Simulation summary

| crystal | system | theory | remark | surface stress along the cell's 4.99 Å edge (positive if tensile) [N/m] | surface stress perpendicular to the cell's 4.99 Å edge (positive if tensile) [N/m] | magnitude of the shear surface stress along the cell's 4.99 Å edge [N/m] |
|---|---|---|---|---|---|---|
| free-standing α-Ga₂O₃(0001) slab (corundum, R-3c) with 5 cation layers | orientation given in the axes of a 5.0 × 5.0 × 13.4 Å cell, both faces clean | r2SCAN+rVV10 | not checked against measurements | -2.93 | -2.92 | 0.00 |